Simulation summary

Si etch reaction in which HF<sub>2</sub>⁻(aq) accompanied by NH<sub>4</sub>⁺(aq) cleaves the Si-Si bond of the model cluster Si(SiH<sub>3</sub>)<sub>2</sub>F-SiH<sub>3</sub>, 3 extra explicit H2O, [preassociated etchant] = 1 M, associative mechanism | B3LYP-D4/C-PCM (remark: this method missed its lab check) | free energy difference at 25 °C between the two points that fix the ωB97M-V barrier (upper minus lower) 111.0 kJ/mol
wurtzite GaN [P63mc], Mn on Ga's site next to interstitial Be, charge +1, spin 5/2, about Cs symmetry, nucleus: Ga with 4 N at 1.91 to 1.96 Å, 3.18 Å from the atom with the most spin, mean of 2 alike | HSE06 (remark: the isotropic part lacks core polarization) | principal value of A(⁶⁹Ga) closest to zero 7.86 MHz | ⁶⁹Ga principal hyperfine coupling constant (second largest in magnitude) 8.44 MHz | largest-magnitude principal value of the ⁶⁹Ga hyperfine tensor 10.6 MHz
interstitial O near the interface of amorphous HfO2 on amorphous SiO2, 6.0 Å into the amorphous HfO2 from interface 1, bonded to 2 O at charge +2, bonded to 3 Hf at charge -2 | HSE06 (remark: one site in one model; a metastable level; includes a wider rearrangement of the stack; the defect moves or rebonds away from this site; not converged with the cell's size; its depth differs with its charge; this method missed its lab check) | energy from the -1/-2 transition level up to the amorphous HfO<sub>2</sub> CBM 4.37 eV | E(-1/-2) − E<sub>V</sub>, with E<sub>V</sub> of amorphous SiO<sub>2</sub> 1.91 eV | energy from the -1/-2 transition level up to the amorphous SiO<sub>2</sub> CBM 5.56 eV
R3m phase of InGaZnO<sub>4</sub> with thallium impurities occupying 6.25% of the zinc lattice sites (7.7×10²⁰ per cm³), layered Ga/Zn ordering, periodically repeated neutral impurities, r2SCAN lattice of the pure host crystal, spin-orbit coupling not included | LAK on r2SCAN geometries (remark: not checked against measurements) | Fermi energy referenced to the CBM (RBA, dopant-free host, same electron density) 0.971 eV | electronic density of states at E<sub>F</sub> from the undoped band structure, rigidly filled with the same number of conduction electrons 1.5e+21 per eV per cm³
a Si vacancy with added H near the interface of nitrided SiO2 on 4H-SiC(11-20), 2.2 Å into the 4H-SiC from interface 1 | r²SCAN (remark: one site in one model; this method missed its lab check) | N–H separation at charge state -1 1.019 Å | harmonic N-H stretch frequency at charge -1 3401 cm-1 | anharmonic nitrogen-hydrogen stretching wavenumber, charge -1 3214 cm-1 | harmonic ν̃(N–D) for defect charge -1 2485 cm-1 | anharmonic N-D stretch wavenumber at charge state -1 2386 cm-1
Si(100)-(2×1):OH,H (1 OH + 1 H per dimer, all OH on one side of the row), reaction O-H* + Zr(NMe2)4 → O-Zr(NMe2)3* + HNMe2 (first ligand exchange), 1.18 nm² supercell | RPBE//r2SCAN+rVV10 (remark: r2SCAN+rVV10 missed its lab check on barriers; no saddle was found; other bonds change too; the barrier from the intact adsorbed state is unknown) | maximum rise in energy from any state to a later one on the full reaction and desorption profile 0.13 eV
OH-terminated α-cristobalite SiO<sub>2</sub>(101) with 4.9 OH nm⁻² as single silanols, reaction O-SiH(NMe2)2* + MeOH → O-SiH(NMe2)(OMe)* + HNMe2 (co-reactant's ligand exchange; following O-H* + SiH(NMe2)3 → O-SiH(NMe2)2* + HNMe2; the grafted Si is bonded to one O of the surface), 1.63 nm² supercell | HSE06-D3(BJ)//r2SCAN+rVV10 with a CCSD(T) cluster correction (remark: r2SCAN+rVV10 missed its lab check on barriers) | energy barrier relative to the adsorbed reactants 0.97 eV | E<sub>TS</sub> relative to the separated reactants 0.19 eV | activation barrier for the reverse reaction, starting from the adsorbed products 1.03 eV
hydroxyl-terminated hexagonal La<sub>2</sub>O<sub>3</sub>(0001) with a surface OH density of 10.0 nm⁻², band of the bend of OH bonded to Hf and La (mixed with the bend of OH bonded to three La; one mode per cell) at the reacting site after the step O-HfCl3* + H2O → O-HfCl2(OH)* + HCl (earlier: HfCl4 binds at O-H and loses Cl as HCl), cell area 1.2 nm² | r2SCAN+rVV10 (remark: not checked against measurements; one of several forms of this termination; the product may have lower forms; less sure, as it couples to atoms that were held) | out-of-plane IR intensity per cell 0.1 km/mol
amorphous In-Ga-Zn oxide (In:Ga:Zn = 1:4:1), O atom (bonded to 2 In and 1 Ga; to 2 In and 2 Ga without the defect; 2.94 Å from the defect) at an O vacancy holding one H (charge +1; as H on metal; the missing O was bonded to 1 In, 2 Ga and 1 Zn; nearest metals Ga at 1.8 Å, In at 2.3 Å, Ga at 2.8 Å, Zn at 2.9 Å and Zn at 3.2 Å) | LAK on r2SCAN geometries (remark: such values missed their lab check; a learned potential made the glass) | ¹⁷O C_Q -3.19 MHz
attack of two HF on the Si–N bond of Si(OSiH<sub>3</sub>)<sub>3</sub>–NHSiH<sub>3</sub> (SiON cluster model) in water, 3 extra explicit H2O, [preassociated etchant] = 1 M, associative mechanism | PBE0-D3(BJ)/SMD//B3LYP-D4 (remark: this method missed its lab check) | free energy of the pre-reaction complex with respect to the isolated reactants at 25 °C 29.7 kJ/mol | ΔG of TS1 for Si-F bond formation at 25 °C with respect to the separate reactants 56.6 kJ/mol | Gibbs free energy of the intermediate (adduct) relative to the separated reactants at 25 °C 10.3 kJ/mol | Gibbs free energy change ΔG on going from the separated reactants to the second TS (Si–N scission) at 25 °C 26.3 kJ/mol | Gibbs energy ΔG of the post-reactive complex relative to the reactants at infinite separation (25 °C) -27.5 kJ/mol
Ir(hfac)(CO)<sub>2</sub>/N<sub>2</sub>H<sub>4</sub> thermal ALD process for Ir on Ir(211), doses: 10 Pa for 2 s then 100 Pa for 10 s, with 5 s purges, hfac: hexafluoroacetylacetonate | a mean-field microkinetic model on optB88-vdW//rev-vdW-DF2 (worse than guessing on published processes) (remark: this model missed its lab check; every site acts as a step edge in the model; the precursor already loosens a ligand as it lands; the model has no sink for the precursor's carbon, so any that stays limits growth; no sign that the precursor is stable) | atomic layer deposition window, upper temperature (scanned 50–400 °C) 400 °C
bare monoclinic HfO2(-111), Ga atom (in C4H10Ga; bonded to 2 C, and to 2 O of the surface) of the adsorbed product of the step GaEt3 → GaEt2* + Et*, coverage 0.76 per nm² | r2SCAN ΔSCF on r2SCAN+rVV10 geometries (remark: not checked against measurements; the product may have lower forms) | Ga 2p3/2 core-level shift (CLS) vs. gas-phase TEGa Ga bonded to 3 C -0.74 eV | initial-state part of the Ga 2p3/2 shift (relative to Ga bonded to 3 C in gaseous GaEt3) 0.26 eV | final-state (screening) part of the Ga 2p3/2 shift (relative to Ga bonded to 3 C in gaseous GaEt3) -1.00 eV
Mo [Im-3m], periodically ordered alloy containing 1 Cd_Mo per 16 Mo lattice sites, Mo<sub>15</sub>Cd (Pm-3m), neutral cell, [100] uniaxial tension with lateral and shear stresses relaxed | r²SCAN | length of the most stretched Mo–Mo bond at 11.2% tensile strain 3.671 Å | length of the most stretched Mo–Mo bond at 12.5% tensile strain 3.729 Å | length of the most stretched Mo–Mo bond at 13.8% tensile strain 3.789 Å | length of the most stretched Mo–Mo bond at 15% tensile strain 3.842 Å
[TiF(OH)<sub>2</sub>(H<sub>2</sub>O)<sub>3</sub>] species in an aqueous medium, geometry: octahedral, multiplicity: 2 | B3LYP-D4/C-PCM with 12 explicit outer waters | average Ti–F bond length 1.914 Å | average Ti–OH bond length 1.987 Å | mean Ti–O(water) bond distance 2.227 Å | number of hydrogen bonds accepted from the solute by outer-shell water molecules 8 | hydrogen-bond number N<sub>HB</sub> (donor: outer waters, acceptor: solute) 6
amorphous In-Ga oxide (In:Ga = 1:2), O atom (bonded to 1 In and 3 Ga; to 2 In and 2 Ga without the defect; 3.95 Å from the defect) at an O vacancy (charge +2; the missing O was bonded to 2 In and 1 Ga; nearest metals In at 1.6 Å, Ga at 2.6 Å, In at 2.6 Å, Ga at 3.1 Å and Ga at 3.6 Å) | HSE06 on r2SCAN geometries (remark: such values missed their lab check; a learned potential made the glass; includes a lasting rearrangement of the glass; the sign means little, as η is near 1) | ¹⁷O C_Q 2.57 MHz
ordered Hf<sub>0.5</sub>Zr<sub>0.5</sub>O<sub>2</sub> [Pc], complex of substitutional W on the Hf site and substitutional La on the Zr site (WHf–LaZr), polar orthorhombic phase, Hf and Zr in alternate (001) planes, charge -1, spin 1, about C1 symmetry, nucleus: Hf with 7 O at 2.02 to 2.26 Å, 3.47 Å from the atom with the most spin | DD-PBE0 on HSE06 geometries | atomic spin population (Voronoi partitioning) 0.003 electrons
zircon (ZrSiO<sub>4</sub>), interstitial Al (Al<sub>i</sub>) | r2SCAN with HSE06 band edges (remark: a lower state may be missing; an unsure finite-size correction; the host's gap may be too narrow; the carriers probably lie mostly on the host's atoms) | transition level (3+/+) above E<sub>v</sub> 4.79 eV | transition level (3+/+) below E<sub>c</sub> 1.66 eV
Si<sub>3</sub>Ge (space group P-4m2) in which Tl replaces 6.25% of the Ge atoms (7.5×10²⁰ cm⁻³), ordered alloy, neutral dopants in a periodic supercell, undoped r2SCAN lattice parameters, without SOC | TASK on r2SCAN geometries (remark: the same calculation in HSE06 missed its lab check) | computed doping-induced change in the separation of the host-like conduction and valence band edges -0.172 eV
zinc-blende InP [F-43m], C on P's site next to a vacancy of P, charge 0, C1 symmetry, local vibrational mode: the highest of 3, mainly a stretch of In-C | HSE06 at r2SCAN's lattice | harmonic mode frequency ω (64-site supercell, Brillouin zone sampled at one point) 582 cm-1
the reaction CH2NH2* → CH2* + NH2* on Si-terminated Mo5Si3(110) | optB88-vdW//rev-vdW-DF2 (remark: the same calculation in rev-vdW-DF2 missed its lab check) | activation energy from the adsorbed reactant 1.18 eV
gas-phase ion-pair formation e⁻ + P(NEt2)2(OH) → P(NEt2)2⁺ + OH⁻ + e⁻ | B2GP-PLYP-D3(BJ)//ωB97X-D3(BJ) (remark: not checked against measurements) | thermochemical threshold at 0 K 7.49 eV
Si_2Ge≡Ge• dangling bond with added F, near the SiO<sub>2</sub>/relaxed Si<sub>0.75</sub>Ge<sub>0.25</sub>(001) interface, 0.9 Å from interface 1 on the Si<sub>0.75</sub>Ge<sub>0.25</sub> side | HSE06 (remark: one site in one model; the passivant doesn't stay bonded at the defect; the defect moves or rebonds away from this site) | net spin polarization N↑ − N↓ in charge state -2 0.00 Bohr magnetons | shortest bond length of the F atom, to Si, charge state -2 1.651 Å | q<sub>IAO</sub>(F), charge state -2 -0.57 e
ZnInGaO<sub>4</sub> [R3m], substitutional Rh on the In site (RhIn), single-mode relaxation time approximation, ordered lattice, neutral defects, n<sub>def</sub> = 1e20 cm⁻³, T = 300 K | HSE06 (partly with r2SCAN force constants) + T-matrix and Boltzmann transport (remark: the same calculation in r2SCAN missed its lab check; the real, disordered material conducts heat much less well) | frequency at which the cumulative κ<sub>L</sub> reaches 50% of its total 1.8 THz | cutoff phonon mean free path for 50% accumulation of κ<sub>lat</sub> 170 nm
H_O (one H on an O site) in amorphous In-Sn-Zn oxide with In:Sn:Zn = 1:1:1, Fermi level at the CB minimum, reservoirs ½O<sub>2</sub> and ½H<sub>2</sub> | DD-PBE0 (remark: a learned potential made the glass; not checked against measurements) | standard deviation of the formation energy over sites, charge state +1 0.26 eV
hydroxyl-bearing (111) face of Y<sub>2</sub>O<sub>3</sub> (bixbyite structure) with 3.1 OH per nm² in bridging sites, band of the skeletal bend at Y bonded to six O (mixed with the skeletal bend at Si bonded to three C and O; one mode per cell) at the reacting site after the step O-H* + SiMe3(NMe2) → O-SiMe3* + HNMe2, cell area 1.9 nm² | r2SCAN+rVV10 (remark: not checked against measurements; the product may have lower forms; less sure, as it couples to atoms that were held) | out-of-plane IR intensity per cell 1.4 km/mol
amorphous phase of In-Ga-Zn-O with 2:1:2 cation stoichiometry, In atom (neighbours O at 2.04, 2.09, 2.09 and 2.10 Å; nearest metal Zn at 3.18 Å), defect-free, melt-quenched sample 5 | r²SCAN (remark: not checked against measurements; a learned potential made the glass) | initial-state In 1s core-level binding energy shift relative to the In average in the defect-free film 0.50 eV
dissociation of adsorbed Pt(CH<sub>3</sub>C(O)CHC(CH<sub>2</sub>)O)(acac) into Pt(acac)* and CH<sub>3</sub>C(O)CHC(CH<sub>2</sub>)O* on Pt(111), acac: acetylacetonate | rev-vdW-DF2 (remark: DFT didn't follow the whole path; the saddle is mainly another motion than the bond's breaking) | stretched Pt-O bond length in the TS geometry (bond breaking) 3.10 Å | imaginary frequency of the transition state (magnitude, rigid slab) 88 cm-1 | net Bader charge of the adsorbate at the transition state 0.00 e | ΔE<sub>ZPE</sub>‡ for the forward reaction -0.09 eV
hydroxylated α-Al2O3(0001), with 15.3 bridging OH per nm², band of the antisymmetric C-H stretch of CH2 bonded to two C (mixed with the antisymmetric C-H stretch of CH2 bonded to C and Si; antisymmetric C-H stretch of CH3 bonded to C; one mode per cell) at the reacting site after the step O-H* + Si(nPr)Cl3 → O-Si(nPr)Cl2* + HCl, 1.4 nm² cell | r2SCAN+rVV10 (remark: such values missed their lab check in r2SCAN+rVV10; the product may have lower forms) | harm. freq. 3085 cm-1 | anharmonic frequency (Morse estimate) 2957 cm-1 | harmonic vibrational frequency upon H-to-D isotopic substitution 2283 cm-1
Si<sub>3</sub>Ge (space group P-4m2) in which In replaces 0.521% of the Si atoms (1.9×10²⁰ cm⁻³), ordered (non-random) alloy, ordered array of neutral dopants, site adjacent to 2 Si and 2 Ge atoms, undoped-host r2SCAN cell, site point group C2v, SOC off | TASK on r2SCAN geometries (remark: the same calculation in HSE06 missed its lab check; another form is close in energy, and other methods may prefer it; the mass is rough, as the band is strongly mixed) | hole conductivity effective mass 0.311 m₀ | Drude plasma frequency 0.915 eV
m-Hf<sub>0.5</sub>Zr<sub>0.5</sub>O<sub>2</sub> (space group P21/c) with substitutional La at 6.25% and Gd at 6.25% of cation sites plus charge-compensating vacancies at 3.12% of O sites, fully relaxed, single Hf<sub>14</sub>Zr<sub>14</sub>La<sub>2</sub>Gd<sub>2</sub>O<sub>62</sub> SQS | PBEsol (remark: not checked against measurements) | orientationally averaged ε<sub>∞</sub> 5.05
the reaction CH2CHCHCH2* → CH2CHCCH2* + H* on Rh(211) precovered with 5.6 O per nm², 1.07 nm² cell | harmonic transition-state theory on optB88-vdW//rev-vdW-DF2 (remark: the same calculation in rev-vdW-DF2 missed its lab check on clean surfaces' barriers; the layer rearranges into a higher form than its reference, and a lower one may exist; the search may have missed a lower arrangement of the layer) | log10(k<sub>f</sub>/s⁻¹) at 200 °C 0.6 | log10(k<sub>f</sub>/s⁻¹) at 300 °C 2.7 | log10(k<sub>f</sub>/s⁻¹) at 400 °C 4.2 | base-10 logarithm of the per-site reverse rate constant in s⁻¹ at 300 °C and unit coverages 8.2
PdAl [P2<sub>1</sub>3], complex of a vacancy on the Al sublattice and interstitial O (V<sub>Al</sub>–O<sub>i</sub>) | r²SCAN (remark: only metastable, as the same atoms are lower as a pair) | Ω<sub>rel</sub> (supercell size: 216 sites) 1.9 Å³ | shortest defect–Al distance 1.82 Å | O defect to vacant-site-center distance 1.52 Å | net atomic charge of the O defect atom from Bader analysis -1.48 e